## ilmenite-type sodium niobium oxide, under biaxial strain of +1% in the (0001) plane
DFT-PBEsol results
lowest zone-center optical phonon frequency (negative if imaginary): 159.2 cm-1
average high-frequency dielectric constant: 4.011
directionally averaged long-wavelength refractive index: 2.003
birefringence (n_e − n_o): -0.425

## orthorhombic lanthanum orthotantalate (Cmc2₁), under biaxial strain of +3% in the (100) plane
DFT-PBEsol results
lowest zone-center optical phonon frequency (negative if imaginary): 71.12 cm-1

## NaKInGaF6 (F-43m), +3% shear strain between [001] and [110]
DFT-r2SCAN results
lowest zone-center optical phonon frequency (negative if imaginary): 34.91 cm-1

## orthorhombic ScCdGaAl intermetallic (Pmmm)
DFT-PBEsol results
lowest zone-center optical phonon frequency (negative if imaginary): 105.2 cm-1

## orthorhombic RhGeO₄ (Cmmm)
DFT (LDA) results
lowest zone-center optical phonon frequency (negative if imaginary): 94.27 cm-1

## tetragonal MgZr₂Sn intermetallic (P4/mmm)
PET-MAD-S 1.6 (machine-learned potential) results
lowest zone-center optical phonon frequency (negative if imaginary): 133.6 cm-1

## rhombohedral GaAl₆As₅Sb₂ (R3m)
DFT-r2SCAN results
lowest zone-center optical phonon frequency (negative if imaginary): 36.67 cm-1
directionally averaged lattice thermal conductivity κ_L at room temperature: 31.99 W/(m K)
phonon thermal conductivity perpendicular to the c-axis at room temperature: 38.62 W/(m K)
lattice thermal conductivity κ_L along c at room temperature: 18.72 W/(m K)
κ_l,avg (300 K, no isotope scattering): 32.47 W/(m K)

## cubic Hf₃TaO (hafnium tantalum oxide) (Pm3̄m)
DFT-r2SCAN results
lowest zone-center optical phonon frequency (negative if imaginary): 118.5 cm-1